First-principles data

Compound & Space group & Case & Theory & Remark & Result \\
\hline
Ag3AsO3 & R3c & +2% biaxial strain in the (0001) plane, other dimensions held & AM05 & doubtful: the k-points may have missed a band edge, or a crossing of bands & electron band mass 1.14 m0 \\
CoAgSi2 & Pmc21 & (100) biaxial strain, ε = -1% & revPBE & - & D(E) averaged from about 0.2 eV below to about 0.2 eV above E_F 0.363 states/eV per atom \\
Ga2Si2O7 & Fd-3m & at 6 GPa & r2SCAN meta-GGA & - & directional harmonic mean hole mass ⟨1/m_h*⟩⁻¹ 1.476 m0 \\
Cd3MgS2Se2 & Cmm2 & - & HSE06@PBE & - & calculated band gap 2.1 eV \\